DFT results

compound, symmetry, system, theory, remark, result
gas-phase ion-pair formation e⁻ + PdCp(NH2) → Pd(NH2)⁺ + Cp⁻ + e⁻, -, -, B2GP-PLYP-D3(BJ)//ωB97X-D3(BJ), not checked against measurements, thermodynamic energy threshold E_thr at 0 K 8.57 eV
"loss of one H atom from adsorbed NH2 to the Ru(10-15) surface, leaving NH* and H*", -, -, rev-vdW-DF2, this method missed its lab check, reaction barrier measured from the adsorbed reactant 1.15 eV
"SF4/H/Si0.5Ge0.5(100)-(2×1) with 1 ML H, i.e. one H per surface dimer atom", -, molecularly adsorbed at 0.82 per nm², RPBE-D3//r2SCAN+rVV10, "not checked against measurements; one random arrangement of the alloy; at best metastable, as a reacted form is lower in r2SCAN+rVV10", adsorption energy E_ads (negative = exothermic) -0.23 eV
gas-phase dissociative ionization e⁻ + n-C3F7I → CF3CFCF2I⁺ (rearranged) + F + 2 e⁻, -, parent molecule: heptafluoro-1-iodopropane, ωB97M-V//ωB97X-D3(BJ), -, thermodynamic energy threshold E_thr at 0 K 13.24 eV
Y_Hf–V_O complex at the head-to-tail 90° (011) domain wall in orthorhombic Pca21 Hf0.5Zr0.5O2, -, "a twin that exchanges b and c, by the operation (a,c,b), cations ordered in planes that alternate along a, charge +1, defect at (0, 0, 0) and (0.25, -0.25, -0.25) of the non-polar parent's cell, 3-fold O site, one defect per 75 Å² of wall, wall moving with oxygen staying in its cation tetrahedron", LDA on r2SCAN+rVV10 geometries, not checked against measurements, "domain-wall motion barrier without the defect, for the same wall area 0.088 eV"
isolated neutral F–Nb diatomic system, -, "lowest potential curve found, separated-atom asymptote set to zero", scalar-relativistic CCSD(T), not checked against measurements, potential energy of interaction with the atoms 1.3 Å apart 4.958 eV; potential energy of interaction with the atoms 1.4 Å apart -0.001 eV; potential energy of interaction with the atoms 1.5 Å apart -2.964 eV
amorphous InGaZnO_x (In/Ga/Zn molar ratio 2/2/1), -, "O atom (bonded to 2 In and 1 Ga; 3.62 Å from the defect) at interstitial H (charge -1; as a hydroxyl; nearest metals Zn at 2.4 Å, Ga at 2.5 Å, In at 2.5 Å, In at 3.0 Å and Ga at 3.2 Å)", r²SCAN, "such values missed their lab check; a learned potential made the glass; it may ionize in a larger cell; metals trap two of the electrons, and in HSE06 such forms are almost never as stable as charge +1", ¹⁷O quadrupole coupling C_Q (eQV_zz/h) 3.52 MHz; electric field gradient asymmetry parameter 0.05
B19 MoRh, "Pmma, no. 51", -, r2SCAN + spin-orbit coupling, not checked against measurements; the lattice has imaginary phonons at 295 K in one or more functionals, "areal ballistic conductance for transport normal to the (111) plane 1.24 ×10¹⁵ S/m²; mean ballistic G/A, averaged over all planes 1.16 ×10¹⁵ S/m²"
clean TiN(100) surface, -, "N atom (bonded to N and 5 Ti of the surface) of adsorbed atomic N, adsorbed at an areal density of 0.86/nm²", r2SCAN+rVV10, a bond of the surface opens, bond length from adsorbate N to surface N 1.40 Å; minimum adsorbate–substrate bond length d(N–Ti) 2.14 Å; d_max(N–Ti) to the surface 2.19 Å; height z (z = 0 at the top heavy atom of the adsorbate-free surface) 0.0 Å
low quartz (O2Si), -, "oxygen divacancy (V(O)–V(O)), energetically preferred configuration in each charge state", HSE, not checked against measurements, "relaxation volume of the defect with charge 0 -27.8 Å³; strain derivative of the formation energy in charge state 0 under tensile biaxial strain in the (001) plane 94 meV/%; strain derivative of the defect formation energy for uniaxial stress along [100] (tensile strain positive), charge state 0, minimum over defect orientations 6 meV/%; strain sensitivity of the defect formation energy under [100] uniaxial tensile stress, signed maximum over orientations (q = 0) 70 meV/%"
the gas-phase reaction SiH3(nBu) → SiH2 + butane, -, -, PBE0-D3(BJ), -, "heat of reaction at 298 K (ΔH, negative if exothermic) 233.5 kJ/mol; entropy of reaction, ΔS_rxn (T = 298 K, P = 1 bar) 149 J/(mol K)"
zinc blende SZn, "F-43m, no. 216", "vacancy on the S sublattice (V(S)), energetically preferred configuration in each charge state", HSE, not checked against measurements, acceptor ionization energy (0/-) 3.15 eV; linear pressure coefficient of ε(0/-1) − E_VBM -30 meV/GPa; pressure coefficient of the depth of the (0/-1) charge transition level below the conduction band edge 93 meV/GPa
unimolecular decomposition of AlCl(OH)2(g) to Al(OH)2(g) and Cl(g), -, -, ωB97M-V//ωB97X-D3(BJ), not checked against measurements, bond dissociation energy (BDE) at 0 K 5.18 eV
the gas-phase ion-pair formation e⁻ + FCN → CN⁺ + F⁻ + e⁻, -, parent molecule: cyanogen fluoride, PBE0-D3(BJ)//ωB97X-D3(BJ), not checked against measurements, thermodynamic energy threshold E_thr at 0 K 16.10 eV
cubic diamond (C), -, "substitutional Au (Au(C)), energetically preferred configuration in each charge state", r²SCAN, the spin is unsure, "min eig(P_ij), elastic dipole tensor, q = +1, E_F − E_VBM = 0 (positive for expansion) 34.1 eV; median eigenvalue of P_ij for q = +1 and E_F = E_v (positive = lattice expansion) 47.6 eV; largest principal value of the elastic dipole tensor in charge state +1 with the Fermi level at the VBM (positive for lattice expansion) 47.6 eV"
zinc-blende-type AlN alloyed with La at a cation fraction of 8.33%, -, "fully relaxed, single Al44La4N48 SQS", r2SCAN+rVV10, -, mean Bader net atomic charge on aluminum 2.48 e; mean Bader net atomic charge on lanthanum 1.79 e; mean Bader net atomic charge on nitrogen -2.43 e
the gas-phase dissociative ionization e⁻ + CHF=CH → C2H2⁺ + F + 2 e⁻, -, parent molecule: 2-fluorovinyl radical, PBE0-D3(BJ)//ωB97X-D3(BJ), not checked against measurements, thermodynamic energy threshold E_thr at 0 K 13.34 eV
B in place of one Ni atom 3.8 Å below the Ni-terminated δ-Ni2Si(100) surface, -, "axes b < a < c, B relaxes off the site", rev-vdW-DF2, this method missed its lab check on pure metals; the clean slab may be magnetic, E_f(B_Ni) vs. BH3(g) − 3/2 H2(g) and FM solid Ni 0.17 eV
tetragonal (P42/nmc) Hf0.5Zr0.5O2:Mg with Mg at a cation-site fraction of 3.12% and compensating V_O at an O-site fraction of 1.56%, -, "Zr16Hf15MgO63 SQS supercell, one configuration, matched to the polar phase's (111) plane at +3% biaxial strain, own lowest-energy orientation", r²SCAN, "the same calculation in r2SCAN+rVV10 missed its lab check; the tetragonal cell is distorted, and is tetragonal only on average", "tr(ε^S)/3 (static, relative) 37.5; static relative permittivity perpendicular to the film plane, strain held fixed, 4-fold axis inclined about 55° to the normal 29.4; smallest principal static relative permittivity, strain-clamped 19.3; ε_2^S (static, ε_1^S ≤ ε_2^S ≤ ε_3^S, principal values) 37.3; largest principal static dielectric constant at fixed strain 55.9"
"AlN(10-10), with one OH on each top Al and one H on each top N, after replacing 6.5 OH per nm² by Cl", -, "reaction OH(surface) + 1/2 Cl2(g) → Cl(surface) + 1/2 O2(g) + 1/2 H2(g), in-plane supercell area: 0.93 nm2", rev-vdW-DF2//r2SCAN+rVV10, not checked against measurements; the starting surface has a lower form, mean ΔE_rxn from zero up to this coverage 1.54 eV
bromellite (BeO), -, Co on the Be site (Co(Be)), r²SCAN, this charge state isn't settled, "nearest-neighbor Co-O distance (charge state +2) 1.77 Å; Co off-site displacement, q = +2 0.29 Å"
clean RuAl(110) surface, -, "Cl atom (bonded to Al and 2 Ru of the surface; one of 2 alike) of reacted SnCl4 (split into Cl2Sn (on Ru) and 2 × Cl (on Al and Ru)), adsorbed at an areal density of 1.00/nm²", r2SCAN ΔSCF on r2SCAN+rVV10 geometries, "its lab check passed, but had no case like this; other products may be lower", "Cl 2p3/2 binding energy (referenced to the Fermi level, calibrated to one measured line) 198.85 eV"
a-Al2O3 with F coverage of 7.2 nm⁻², -, "Cl atom (bonded to B) of intact adsorbed BCl3, adsorbed at an areal density of 0.90/nm²", PBEsol ΔSCF on r2SCAN+rVV10 geometries, "its lab check passed, but had no case like this; one small patch, and a learned potential made the glass; the surface is metastable, as it has a lower form; partly dissociated, with a bond stretched by over 18%; at best metastable, as a reacted form is lower; a bond of the surface opens", "Cl 2p3/2 core ionization energy (relative to the vacuum level of the surface with no adsorbate, calibrated using one experimental peak) 205.56 eV"
reaction CO* → C* + O* on Ir(111) precovered with 3.9 CH per nm², -, periodic surface cell of 1.03 square nanometres, rev-vdW-DF2, this method missed its lab check on clean surfaces' barriers, "reaction barrier measured from the adsorbed reactant 3.42 eV; E_a of the reverse step, with the products adsorbed apart as the reference 1.75 eV; TS energy vs. gas-phase reactant 1.41 eV; transition-state destabilisation relative to the clean surface, both energies referenced to the gas (positive = less stable) 0.47 eV"
amorphous InGaZnO_x (In/Ga/Zn molar ratio 1/2/1), -, "In atom (bonded to 6 O; 3.52 Å from the defect) at an O vacancy holding one H (charge -1; as H on metal; the missing O was bonded to 1 In, 2 Ga and 1 Zn; nearest metals Ga at 1.8 Å, In at 2.0 Å, In at 2.2 Å, Zn at 2.5 Å and In at 3.2 Å)", HSE06 on r2SCAN geometries, "such values missed their lab check, which had only other elements; a learned potential made the glass; the structure isn't a minimum in HSE06; metals trap two of the electrons, and in HSE06 such forms are almost never as stable as charge +1", ¹¹⁵In quadrupolar coupling constant C_Q -436 MHz
SiHF adsorbed on Si-terminated IrSi(011) (axes b < a < c), -, -, rev-vdW-DF2, -, shortest Si–Ir bond length between adsorbate and surface 2.34 Å; intramolecular F–Si bond length of the adsorbed species 1.62 Å; intramolecular Si–H bond length of the adsorbed species 1.50 Å
"Si(111), with one Cl on each top Si atom, after adsorbing 10.4 Cl per nm²", -, 1.15 nm² cell, r2SCAN+rVV10, "a rebuilt layer, which a real surface needn't reach; this method missed its lab check on level shifts", "valence band edge of the top half of the slab, referenced to the vacuum level -6.10 eV; conduction band minimum of the slab's upper half relative to vacuum -4.95 eV"
wet-etch step in which aqueous HF2⁻ and NH4⁺ together break the In-O bond of the In2O3 model In(OH)2(H2O)-OIn(OH)2(H2O), -, "extra explicit H2O: 3, etchant: 1 M and pre-associated, path: alternative to the lowest found, first step: metal binds the incoming group", LC-ωPBE-D3(BJ)/SMD//B3LYP-D4, "this method missed its lab check; the metal has fewer neighbors than in many solids, so may react far more easily than its film; the metal may hold too few waters; ωB97M-V's barriers on metals are below measured ones; forms with a further bridge, which can be much lower, were left out", maximum Gibbs energy rise from the reactants or any minimum to a later transition state at 25 °C 47.8 kJ/mol
clean tungsten (110) surface, -, "Mo(C6H6)2 adsorbed on a full inhibitor layer of (dimethylamino)trimethylsilane (bound by SiMe3(NMe2) → SiC5H14N* + ½ H2; 2.0 per nm²), less one molecule per cell,, 1.48 nm² periodic slab model", transition-state theory on rev-vdW-DF2//r2SCAN+rVV10, not checked against measurements; a structure isn't fully relaxed; with estimated vibrations, "Arrhenius activation energy E_a,des for desorption of the intact molecule, T = 250 °C 3.28 eV; decadic logarithm of the molecular desorption rate constant in s⁻¹ at 150 °C -21.5; decadic logarithm of the molecular desorption rate constant in s⁻¹ at 250 °C -14.0; decadic logarithm of the molecular desorption rate constant in s⁻¹ at 350 °C -8.9"
a-InGaZnO4, -, "O atom (neighbours Zn at 1.84 Å (which has 4 O), Ga at 1.91 Å (5 O), In at 2.15 Å (6 O)), pristine, quenched model 1, 1 eV broadening, energies calibrated against the measured ZnO peak", LAK with a full core hole on r2SCAN geometries, such values missed their lab check; a learned potential made the glass, "E_onset (O K-edge, σ = 0.25 Mb) 531.70 eV; O K-edge XAS centroid (528–548 eV) 538.57 eV; photon energy of the 1st of 4 absorption maxima at the oxygen K edge 534.2 eV; O K-edge XAS peak position (peak 2 of 4) 535.6 eV; energy of the 3rd of 4 absorption maxima at the oxygen K edge 537.3 eV; photon energy of the 4th of 4 absorption maxima at the oxygen K edge 539.3 eV"
Ca2MgPd2, "Immm, no. 71", "structure optimized with r2SCAN, axes chosen so that c > b > a", HSE, -, "product of bulk resistivity and electron mean free path for current along a, with constant mean free path 12.6 ×10⁻¹⁶ Ω m²; product of bulk resistivity and electron mean free path for current along b, with constant mean free path 14.3 ×10⁻¹⁶ Ω m²; product of bulk resistivity and electron mean free path for current along c, with constant mean free path 16.5 ×10⁻¹⁶ Ω m²; resistivity-mean free path product ρλ in the constant-λ approximation (from the orientationally averaged conductivity) 14.3 ×10⁻¹⁶ Ω m²"
gas-phase reaction SiH3(OH) → SiH2 + H2O, -, -, PBE0-D3(BJ), not checked against measurements, enthalpy of activation at 298 K (one step) 315.8 kJ/mol; molar entropy of activation for one step at 298 K and 1 bar 4 J/(mol K)